Formula	Space group	Functional	Result
Hg3CdTe4	P-43m	Boltzmann equation in r²SCAN+rVV10	share of the lattice thermal conductivity that is tunnelling between modes in r2SCAN with dispersion forces at 300 K 14.8 %; mean width of the phonons, as a share of their frequency, in r2SCAN with dispersion forces at 300 K 6.4 %
monoclinic AgCuIn2S2Te2	C2	Boltzmann equation in r²SCAN+rVV10	share of the lattice thermal conductivity that is tunnelling between modes in r2SCAN with dispersion forces at 300 K 4.99 %; ratio of the best direction's lattice thermal conductivity to the worst's at 300 K by the Boltzmann equation in r2SCAN 1.55; lattice thermal conductivity in its worst direction at 300 K by the Boltzmann equation in r2SCAN 1.28 W/(m K); mean width of the phonons, as a share of their frequency, in r2SCAN with dispersion forces at 300 K 3.3 %; mean lattice thermal conductivity at 300 K by the Boltzmann equation in r2SCAN 1.62 W/(m K)
monoclinic Cu2HgSe2SiTe2	C2	Boltzmann equation in r²SCAN+rVV10	share of the lattice thermal conductivity that is tunnelling between modes in r2SCAN with dispersion forces at 300 K 5.69 %; ratio of the best direction's lattice thermal conductivity to the worst's at 300 K by the Boltzmann equation in r2SCAN 1.47; lattice thermal conductivity in its worst direction at 300 K by the Boltzmann equation in r2SCAN 1.18 W/(m K); mean width of the phonons, as a share of their frequency, in r2SCAN with dispersion forces at 300 K 3.2 %; mean lattice thermal conductivity at 300 K by the Boltzmann equation in r2SCAN 1.53 W/(m K)
orthorhombic CuInSSe	I212121	Boltzmann equation in r²SCAN+rVV10	share of the lattice thermal conductivity that is tunnelling between modes in r2SCAN with dispersion forces at 300 K 1.55 %; ratio of the best direction's lattice thermal conductivity to the worst's at 300 K by the Boltzmann equation in r2SCAN 1.09; lattice thermal conductivity in its worst direction at 300 K by the Boltzmann equation in r2SCAN 6.46 W/(m K); mean width of the phonons, as a share of their frequency, in r2SCAN with dispersion forces at 300 K 2.9 %; mean lattice thermal conductivity at 300 K by the Boltzmann equation in r2SCAN 6.78 W/(m K)
orthorhombic Au2BaGeS4	I222	Boltzmann equation in r²SCAN+rVV10	share of the lattice thermal conductivity that is tunnelling between modes in r2SCAN with dispersion forces at 300 K 4.85 %; ratio of the best direction's lattice thermal conductivity to the worst's at 300 K by the Boltzmann equation in r2SCAN 3.61; lattice thermal conductivity in its worst direction at 300 K by the Boltzmann equation in r2SCAN 0.67 W/(m K); mean width of the phonons, as a share of their frequency, in r2SCAN with dispersion forces at 300 K 3.3 %; mean lattice thermal conductivity at 300 K by the Boltzmann equation in r2SCAN 1.45 W/(m K)
Sr2GaGeN	P21/m	Boltzmann equation in r²SCAN+rVV10	share of the lattice thermal conductivity that is tunnelling between modes in r2SCAN with dispersion forces at 300 K 2.93 %; ratio of the best direction's lattice thermal conductivity to the worst's at 300 K by the Boltzmann equation in r2SCAN 2.31; lattice thermal conductivity in its worst direction at 300 K by the Boltzmann equation in r2SCAN 2.59 W/(m K); mean width of the phonons, as a share of their frequency, in r2SCAN with dispersion forces at 300 K 1.7 %; mean lattice thermal conductivity at 300 K by the Boltzmann equation in r2SCAN 4.21 W/(m K)
tetragonal Ag2SiTe4Zn	I-42m	Boltzmann equation in r²SCAN+rVV10	share of the lattice thermal conductivity that is tunnelling between modes in r2SCAN with dispersion forces at 300 K 8.69 %; ratio of the best direction's lattice thermal conductivity to the worst's at 300 K by the Boltzmann equation in r2SCAN 1.50; lattice thermal conductivity in its worst direction at 300 K by the Boltzmann equation in r2SCAN 0.92 W/(m K); mean width of the phonons, as a share of their frequency, in r2SCAN with dispersion forces at 300 K 4.0 %; mean lattice thermal conductivity at 300 K by the Boltzmann equation in r2SCAN 1.23 W/(m K)
Ba8P5Br	I-4	Boltzmann equation in r²SCAN+rVV10	share of the lattice thermal conductivity that is tunnelling between modes in r2SCAN with dispersion forces at 300 K 13.75 %; ratio of the best direction's lattice thermal conductivity to the worst's at 300 K by the Boltzmann equation in r2SCAN 1.03; lattice thermal conductivity in its worst direction at 300 K by the Boltzmann equation in r2SCAN 1.20 W/(m K); mean width of the phonons, as a share of their frequency, in r2SCAN with dispersion forces at 300 K 2.9 %; mean lattice thermal conductivity at 300 K by the Boltzmann equation in r2SCAN 1.21 W/(m K)
orthorhombic ordered CdSe0.75S0.25	Pmn21	Boltzmann equation in r²SCAN+rVV10	share of the lattice thermal conductivity that is tunnelling between modes in r2SCAN with dispersion forces at 300 K 3.13 %; ratio of the best direction's lattice thermal conductivity to the worst's at 300 K by the Boltzmann equation in r2SCAN 1.10; lattice thermal conductivity in its worst direction at 300 K by the Boltzmann equation in r2SCAN 4.46 W/(m K); mean width of the phonons, as a share of their frequency, in r2SCAN with dispersion forces at 300 K 2.5 %; mean lattice thermal conductivity at 300 K by the Boltzmann equation in r2SCAN 4.61 W/(m K)
orthorhombic InS3Sc	Cmc21	Boltzmann equation in r²SCAN+rVV10	share of the lattice thermal conductivity that is tunnelling between modes in r2SCAN with dispersion forces at 300 K 2.24 %; ratio of the best direction's lattice thermal conductivity to the worst's at 300 K by the Boltzmann equation in r2SCAN 6.01; lattice thermal conductivity in its worst direction at 300 K by the Boltzmann equation in r2SCAN 1.39 W/(m K); mean width of the phonons, as a share of their frequency, in r2SCAN with dispersion forces at 300 K 1.8 %; mean lattice thermal conductivity at 300 K by the Boltzmann equation in r2SCAN 5.23 W/(m K)
tetragonal Cu2HgS4Si	I-42m	Boltzmann equation in r²SCAN+rVV10	share of the lattice thermal conductivity that is tunnelling between modes in r2SCAN with dispersion forces at 300 K 9.24 %; ratio of the best direction's lattice thermal conductivity to the worst's at 300 K by the Boltzmann equation in r2SCAN 1.97; lattice thermal conductivity in its worst direction at 300 K by the Boltzmann equation in r2SCAN 0.94 W/(m K); mean width of the phonons, as a share of their frequency, in r2SCAN with dispersion forces at 300 K 4.0 %; mean lattice thermal conductivity at 300 K by the Boltzmann equation in r2SCAN 1.55 W/(m K)
Cu2HgSiTe3S	Cm	Boltzmann equation in r²SCAN+rVV10	share of the lattice thermal conductivity that is tunnelling between modes in r2SCAN with dispersion forces at 300 K 5.75 %; ratio of the best direction's lattice thermal conductivity to the worst's at 300 K by the Boltzmann equation in r2SCAN 1.46; lattice thermal conductivity in its worst direction at 300 K by the Boltzmann equation in r2SCAN 1.05 W/(m K); mean width of the phonons, as a share of their frequency, in r2SCAN with dispersion forces at 300 K 3.6 %; mean lattice thermal conductivity at 300 K by the Boltzmann equation in r2SCAN 1.32 W/(m K)
triclinic ordered AgCd0.5Zn1.5GaS4	P1	Boltzmann equation in r²SCAN+rVV10	share of the lattice thermal conductivity that is tunnelling between modes in r2SCAN with dispersion forces at 300 K 4.16 %; ratio of the best direction's lattice thermal conductivity to the worst's at 300 K by the Boltzmann equation in r2SCAN 1.14; lattice thermal conductivity in its worst direction at 300 K by the Boltzmann equation in r2SCAN 2.73 W/(m K); mean width of the phonons, as a share of their frequency, in r2SCAN with dispersion forces at 300 K 1.8 %; mean lattice thermal conductivity at 300 K by the Boltzmann equation in r2SCAN 2.92 W/(m K)
tetragonal AgAl3As2Te2	P-4m2	Boltzmann equation in r²SCAN+rVV10	share of the lattice thermal conductivity that is tunnelling between modes in r2SCAN with dispersion forces at 300 K 3.30 %; mean width of the phonons, as a share of their frequency, in r2SCAN with dispersion forces at 300 K 2.0 %
tetragonal Ba4Bi2O	I4mm	Boltzmann equation in r²SCAN+rVV10	share of the lattice thermal conductivity that is tunnelling between modes in r2SCAN with dispersion forces at 300 K 7.25 %; ratio of the best direction's lattice thermal conductivity to the worst's at 300 K by the Boltzmann equation in r2SCAN 2.04; lattice thermal conductivity in its worst direction at 300 K by the Boltzmann equation in r2SCAN 0.79 W/(m K); mean width of the phonons, as a share of their frequency, in r2SCAN with dispersion forces at 300 K 3.4 %; mean lattice thermal conductivity at 300 K by the Boltzmann equation in r2SCAN 1.34 W/(m K)
triclinic In5Sb3SnTe	P1	Boltzmann equation in r²SCAN+rVV10	share of the lattice thermal conductivity that is tunnelling between modes in r2SCAN with dispersion forces at 300 K 1.87 %; mean width of the phonons, as a share of their frequency, in r2SCAN with dispersion forces at 300 K 1.4 %
Ba2SrThTe7	Imm2	Boltzmann equation in r²SCAN+rVV10	share of the lattice thermal conductivity that is tunnelling between modes in r2SCAN with dispersion forces at 300 K 23.88 %; ratio of the best direction's lattice thermal conductivity to the worst's at 300 K by the Boltzmann equation in r2SCAN 1.36; lattice thermal conductivity in its worst direction at 300 K by the Boltzmann equation in r2SCAN 0.47 W/(m K); mean width of the phonons, as a share of their frequency, in r2SCAN with dispersion forces at 300 K 5.1 %; mean lattice thermal conductivity at 300 K by the Boltzmann equation in r2SCAN 0.54 W/(m K)
monoclinic AgGaS3Zn	Cm	Boltzmann equation in r²SCAN+rVV10	share of the lattice thermal conductivity that is tunnelling between modes in r2SCAN with dispersion forces at 300 K 3.41 %; ratio of the best direction's lattice thermal conductivity to the worst's at 300 K by the Boltzmann equation in r2SCAN 1.35; lattice thermal conductivity in its worst direction at 300 K by the Boltzmann equation in r2SCAN 2.69 W/(m K); mean width of the phonons, as a share of their frequency, in r2SCAN with dispersion forces at 300 K 2.6 %; mean lattice thermal conductivity at 300 K by the Boltzmann equation in r2SCAN 3.06 W/(m K)
monoclinic ordered Cd0.5Zn0.5Te0.75Se0.25	C2	Boltzmann equation in r²SCAN+rVV10	share of the lattice thermal conductivity that is tunnelling between modes in r2SCAN with dispersion forces at 300 K 1.81 %; ratio of the best direction's lattice thermal conductivity to the worst's at 300 K by the Boltzmann equation in r2SCAN 1.07; lattice thermal conductivity in its worst direction at 300 K by the Boltzmann equation in r2SCAN 4.46 W/(m K); mean width of the phonons, as a share of their frequency, in r2SCAN with dispersion forces at 300 K 1.6 %; mean lattice thermal conductivity at 300 K by the Boltzmann equation in r2SCAN 4.62 W/(m K)
monoclinic AgGaMgTe3	Cm	Boltzmann equation in r²SCAN+rVV10	share of the lattice thermal conductivity that is tunnelling between modes in r2SCAN with dispersion forces at 300 K 3.11 %; ratio of the best direction's lattice thermal conductivity to the worst's at 300 K by the Boltzmann equation in r2SCAN 1.50; lattice thermal conductivity in its worst direction at 300 K by the Boltzmann equation in r2SCAN 1.68 W/(m K); mean width of the phonons, as a share of their frequency, in r2SCAN with dispersion forces at 300 K 2.6 %; mean lattice thermal conductivity at 300 K by the Boltzmann equation in r2SCAN 1.98 W/(m K)
tetragonal HgRb2SnTe4	I-42m	Boltzmann equation in r²SCAN+rVV10	share of the lattice thermal conductivity that is tunnelling between modes in r2SCAN with dispersion forces at 300 K 11.09 %; ratio of the best direction's lattice thermal conductivity to the worst's at 300 K by the Boltzmann equation in r2SCAN 1.79; lattice thermal conductivity in its worst direction at 300 K by the Boltzmann equation in r2SCAN 0.53 W/(m K); mean width of the phonons, as a share of their frequency, in r2SCAN with dispersion forces at 300 K 3.8 %; mean lattice thermal conductivity at 300 K by the Boltzmann equation in r2SCAN 0.67 W/(m K)
AgZnInSe3	Cm	Boltzmann equation in r²SCAN+rVV10	share of the lattice thermal conductivity that is tunnelling between modes in r2SCAN with dispersion forces at 300 K 7.74 %; ratio of the best direction's lattice thermal conductivity to the worst's at 300 K by the Boltzmann equation in r2SCAN 1.26; lattice thermal conductivity in its worst direction at 300 K by the Boltzmann equation in r2SCAN 1.26 W/(m K); mean width of the phonons, as a share of their frequency, in r2SCAN with dispersion forces at 300 K 4.6 %; mean lattice thermal conductivity at 300 K by the Boltzmann equation in r2SCAN 1.38 W/(m K)
HgInAsSe	R3m	Boltzmann equation in r²SCAN+rVV10	share of the lattice thermal conductivity that is tunnelling between modes in r2SCAN with dispersion forces at 300 K 4.07 %; mean width of the phonons, as a share of their frequency, in r2SCAN with dispersion forces at 300 K 4.4 %
Rb2GeS3	C2/m	Boltzmann equation in r²SCAN+rVV10	share of the lattice thermal conductivity that is tunnelling between modes in r2SCAN with dispersion forces at 300 K 21.57 %; ratio of the best direction's lattice thermal conductivity to the worst's at 300 K by the Boltzmann equation in r2SCAN 1.68; lattice thermal conductivity in its worst direction at 300 K by the Boltzmann equation in r2SCAN 0.52 W/(m K); mean width of the phonons, as a share of their frequency, in r2SCAN with dispersion forces at 300 K 6.0 %; mean lattice thermal conductivity at 300 K by the Boltzmann equation in r2SCAN 0.70 W/(m K)